According to PET-OMat-S+D3(BJ) (machine-learned potential), Ga_Sn (site 3 of 3) in Sn4S4Se3Te (space group Cm) (1 out of 8) has a substitutional energy of 0.31 eV. According to r2SCAN meta-GGA, As_P in hexagonal Cu3P (1 out of 6) has a substitutional energy of 0.48 eV. At the DFT (PBEsol) level, Ge_Ni in NiBa3O4 (space group R-3c) (1 out of 4) shows a substitutional energy of -1.62 eV. At the PET-OMat-S (machine-learned potential) level, Mn_Ti in WTa6Ti (space group Pm-3) (1 out of 4) shows a substitutional energy of -0.03 eV.